{"compound": "Bi5SbS4Te5", "space_group": "Cm", "system": "sheet, 2 layers", "method": "HISS+SOC", "ionization potential [eV]": 6.02}
{"compound": "Tl2TiCl2Br4(0 0 1) surface", "space_group": "C2/m, No. 12", "system": "11.7 Å thick layer", "method": "r2SCAN+rVV10+SOC", "ionization potential [eV]": 6.92}